{"formula": "single-silanol-terminated (101) surface of α-cristobalite SiO2 with a hydroxyl density of 4.9 nm⁻²", "case": "etch step (*O)Si(CH3)3 + HF(g) → *OH + SiF(CH3)3(g) (HF breaking the last Si-O back bond), cell area 1.63 nm²", "xc": "transition-state theory on HSE06-D3(BJ)//r²SCAN+rVV10 with a CCSD(T) cluster correction", "remark": "r2SCAN+rVV10 missed its lab check on barriers; a lower path may exist", "decadic logarithm of the barrier-crossing frequency per vacant site in s⁻¹ from the gas at 1 Torr and 25 °C": -15.2, "decadic logarithm of the barrier-crossing frequency per vacant site in s⁻¹ from the gas at 1 Torr and 250 °C": -7.8, "decadic logarithm of the barrier-crossing frequency per vacant site in s⁻¹ from the gas at 1 Torr and 600 °C": -3.7, "log10 of the rate constant in s⁻¹ for passage from the adsorbed state through the TS at 25 °C": -13.6, "log10 of the rate constant in s⁻¹ for passage from the adsorbed state through the TS at 250 °C": -2.2, "log10 of the rate constant in s⁻¹ for passage from the adsorbed state through the TS at 600 °C": 3.9}
{"formula": "zinc-blende Si0.5Ge0.5", "sg": "F-43m, cubic", "case": "silicon–germanium divacancy (VSi–VGe), an ordered alloy, charge -3, spin 1/2, about C1 symmetry, nucleus: Si with 4 Ge at 2.41 to 2.45 Å, 5.69 Å from the atom with the most spin", "xc": "PBEsol on HSE06 geometries", "remark": "sensitive to the k-mesh", "integrated spin magnetization in the atom's Voronoi volume [electrons]": 0.037}
{"formula": "gas-phase ion-pair dissociation e⁻ + AsOBr → AsO⁺ + Br⁻ + e⁻", "xc": "PBE0-D3(BJ)//ωB97X-D3(BJ)", "remark": "not checked against measurements", "thermochemical reaction threshold ΔE(0 K) [eV]": 8.16}
{"formula": "polar orthorhombic (Pca21) HfO2 with Gd on 6.25% of the cation sites, Ce on 3.12% of the cation sites and compensating vacancies on 1.56% of the O sites", "case": "stress-free, one quasi-random Hf29Gd2CeO63 cell", "xc": "r²SCAN+rVV10", "mean Born effective charge on Gd atoms [e]": 4.05, "mean Born effective charge on Hf atoms [e]": 5.19, "mean Born effective charge on Ce atoms [e]": 5.24, "mean Born effective charge on O atoms [e]": -2.60}
{"formula": "Cu", "case": "substitutional tantalum atom (TaCu)", "xc": "RPBE", "remark": "the same calculation in PBEsol missed its lab check", "one third of the trace of the isotropic elastic dipole tensor, Tr(P)/3 (positive if the defect expands the lattice) [eV]": 5.8}
{"formula": "amorphous In-Ga-Zn-O (In:Ga:Zn = 1:2:1)", "case": "O atom (bonded to 3 In and 1 Zn at 1.92 to 2.39 Å), pristine structure from quench run 3", "xc": "HSE06 on r²SCAN geometries", "remark": "such values missed their lab check; a learned potential made the glass; the sign means little, as η is near 1", "NQCC C_Q for ¹⁷O [MHz]": 1.97}
{"formula": "the gas-phase dissociation SnO(OH) → SnO + OH", "xc": "B2GP-PLYP-D3(BJ)//ωB97X-D3(BJ)", "remark": "not checked against measurements", "bond dissociation energy (BDE) at 0 K [eV]": 1.67}
{"formula": "CH4 on pristine rutile-type TiO2(110)", "case": "adsorbed as the whole molecule, 0.87 per square nanometre", "xc": "RPBE-D3//r²SCAN+rVV10", "remark": "depends on the slab's thickness", "binding energy to the surface (negative if bound) [eV]": -0.30}